Calculated properties

Compound, Symmetry, Method, Result
CsCuSe, P63/mmc, PBEsol, frequency of the lowest Γ-point optical mode (negative values denote imaginary frequencies) 45.74 cm⁻¹; lowest photon energy hν with α ≥ 10 μm⁻¹ 1.887 eV; spectral reflectance at 589 nm 24.44 %; n at 589 nm 2.850; k at 589 nm 0.514; n at 193 nm 2.010
CoNiAg₆ intermetallic, "Cmmm, #65", PET-OMat-S (machine-learned potential), frequency of the lowest Γ-point optical mode (negative values denote imaginary frequencies) -53.35 cm⁻¹